DFT results

compound	symmetry	experiment	theory	remark	result
TiPtBi	R-3m	-	r2SCAN+rVV10	-	resistivity times mean free path along worst axis 46.4 ×10⁻¹⁶ Ω m²
BaMgIn2	R-3m	-	r2SCAN	metallic, and in good metals electrons carry most of the heat	bulk over shear modulus 1.55; longitudinal sound speed 3.50 km/s; transverse sound speed 2.06 km/s; mean sound speed 2.29 km/s; Debye temperature 213 K; minimum lattice thermal conductivity 0.41 W/(m K)
Sr3MgCu3	Cmcm	-	r2SCAN	-	elastic constant (C11) 52.1 GPa; elastic constant (C12) 26.0 GPa; elastic constant (C13) 26.9 GPa; elastic constant (C22) 41.6 GPa; elastic constant (C23) 21.2 GPa; elastic constant (C33) 48.7 GPa
RbPdScCl6	P312	-	r2SCAN+rVV10	-	volume 29.2 Å³/atom
YMg14Al	Amm2	-	r2SCAN	-	states at the Fermi level per eV per atom of its element (Y 4d) 1.11; states at the Fermi level per eV per atom of its element (Al 3p) 0.34
YRh2Sb2	P4/nmm	-	r2SCAN	-	net magnetic moment 0.07 μB/atom
YAu2Ga2	I4/mmm	-	r2SCAN	-	unscreened plasma energy of free electrons 6.04 eV; least unscreened plasma energy over polarisations 4.89 eV; lowest plasmon 13.34 eV; sunlight absorbed by an opaque piece 37 %; daylight through a 10 nm film 24 %; width of hyperbolic range 0.00 eV
NpMn2Ge2	I4/mmm	-	r2SCAN	-	states at the Fermi level per eV per atom of its element (Np 6d) 0.32; states at the Fermi level per eV per atom of its element (Np 5f) 0.20; states at the Fermi level per eV per atom of its element (Mn 3d) 0.31; states at the Fermi level per eV per atom of its element (Ge 4s) 0.013; states at the Fermi level per eV per atom of its element (Ge 4p) 0.11
BaB2O4	R-3c	BaB2O4 (β, R3c): band gap = 6.2 eV	HSE06	-	computed least direct gap 6.28 eV; computed band gap with spin-orbit coupling 6.19 eV
LiGdPt4	F-43m	-	r2SCAN	-	magnetisation 0.79 T; spin polarisation at Fermi level 14 %
Tl2ScInF6	R-3	-	r2SCAN	-	electrons per atom (filled shells, In 5s) 1.7; band centre from the valence band top (filled shells, In 5s) -1.50 eV; electrons per atom (filled shells, In 5p) 0.5; band centre from the valence band top (filled shells, In 5p) -4.66 eV; electrons per atom (filled shells, F 2p) 5.6; band centre from the valence band top (filled shells, F 2p) -4.13 eV
Sr3Rh3P	C2/m	-	r2SCAN	-	mean Bader basin volume (Sr) 21.0 Å³; mean Bader basin volume (Rh) 29.4 Å³; mean Bader basin volume (P) 19.7 Å³
YScIr2Ga4	Amm2	-	r2SCAN	-	colour CIELAB (L*) 77; colour CIELAB (a*) 4; colour CIELAB (b*) 6; colour CIELAB (C*) 7
CsMnPO4	Pna21	-	r2SCAN+U	-	formation energy -2.49 eV/atom
Hf2PtAu	P21/m	-	r2SCAN	-	elastic constant (C11) 279 GPa; elastic constant (C12) 135 GPa; elastic constant (C13) 117 GPa; elastic constant (C22) 269 GPa; elastic constant (C23) 163 GPa; elastic constant (C33) 201 GPa
AuPS2	Pm	-	r2SCAN+rVV10	-	elastic constant (C11) 132 GPa; elastic constant (C12) 4.2 GPa; elastic constant (C13) 13.3 GPa; elastic constant (C22) 144 GPa; elastic constant (C23) 9.7 GPa; elastic constant (C33) 27.0 GPa
C24H30N6O6S4	P-1	-	r2SCAN+rVV10	-	mean Bader charge (C) 0.09 e; mean Bader charge (H) 0.24 e; mean Bader charge (O) -1.42 e; mean Bader charge (N) -1.33 e; mean Bader charge (S) 1.81 e
TiMoP2	Imm2	-	r2SCAN	-	electrons per atom (filled shells, Ti 3d) 3.0; band centre from the Fermi level (filled shells, Ti 3d) -2.31 eV; electrons per atom (filled shells, Mo 4d) 5.4; band centre from the Fermi level (filled shells, Mo 4d) -2.97 eV; electrons per atom (filled shells, P 3p) 3.6; band centre from the Fermi level (filled shells, P 3p) -4.02 eV
Co3Ir5	C2/c	-	r2SCAN	-	bulk modulus 295 GPa
magnesium tetraphosphide	P21/c	-	r2SCAN shifted to the HSE06 gap	-	refractive index at long wavelengths 3.00; electronic permittivity 9.01; refractive index at 589 nm 3.37; birefringence at long wavelengths 0.216; birefringence at 589 nm 0.375; onset of direct absorption at 1 per μm 1.87 eV
Zr3(AsO4)4(O2)2	P-1	-	HSE06	-	sizes of the largest moments within atomic spheres (O) 0.64 μB
SrCa7Mn8O21	P1	-	r2SCAN+U	-	states at the Fermi level per eV per atom of its element (Sr 4d) 0.016; states at the Fermi level per eV per atom of its element (Ca 3d) 0.007; states at the Fermi level per eV per atom of its element (Mn 3d) 0.22; states at the Fermi level per eV per atom of its element (O 2p) 0.075
Fr2PdSe2	Immm	-	HSE06	-	computed band gap 1.76 eV
BaSrZrSnO6	F-43m	-	r2SCAN shifted to the HSE06 gap	-	refractive index at long wavelengths 1.96; electronic permittivity 3.86; refractive index at 589 nm 2.00; Abbe number 42; onset of direct absorption at 1 per μm 6.26 eV; computed onset above band gap 0.24 eV
CsBa2Co2F11	I-4m2	-	r2SCAN+U	-	mean Bader basin volume (Cs) 36.4 Å³; mean Bader basin volume (Ba) 22.8 Å³; mean Bader basin volume (Co) 7.2 Å³; mean Bader basin volume (F) 14.9 Å³
IrPd2Pt9	P4/mmm	-	r2SCAN	-	mean interband ε2 from 800 to 2500 nm 70
SrIn2Bi	P4/mmm	-	r2SCAN+rVV10	-	states at the Fermi level 0.42 per eV per atom
ordered ScSe0.25S0.75	P63/mmc	-	r2SCAN	-	electrons per atom (filled shells, Sc 3d) 2.0; band centre from the Fermi level (filled shells, Sc 3d) -3.45 eV; electrons per atom (filled shells, Se 4p) 4.8; band centre from the Fermi level (filled shells, Se 4p) -4.74 eV; electrons per atom (filled shells, S 3p) 4.8; band centre from the Fermi level (filled shells, S 3p) -5.70 eV
Rb2FeGaSe4	Fddd	-	r2SCAN+rVV10	-	mean Bader charge (Rb) 0.83 e; mean Bader charge (Fe) 1.03 e; mean Bader charge (Ga) 1.05 e; mean Bader charge (Se) -0.93 e
YPd2Ga	R-3m	-	r2SCAN	-	permittivity at 633 nm (ε1) -3.0; permittivity at 633 nm (ε2) 9.3
Ba4MnPa3O12	Im-3m	-	r2SCAN	-	volume 16.9 Å³/atom
KCaAcBr6	P-31c	-	r2SCAN+rVV10	-	mean Bader basin volume (K) 22.5 Å³; mean Bader basin volume (Ca) 13.7 Å³; mean Bader basin volume (Ac) 25.7 Å³; mean Bader basin volume (Br) 45.2 Å³